[r2SCAN+rVV10 with HSE06 band edges] GeSb2Te4 (space group R3m), Ga on Ge's site, in the growth that favours it most (remark: further charges may be stable): E_form at the VBM (q = +1) = 0.46 eV, E_form at the VBM (q = 0) = 0.53 eV, E_form at the VBM (q = -1) = 0.53 eV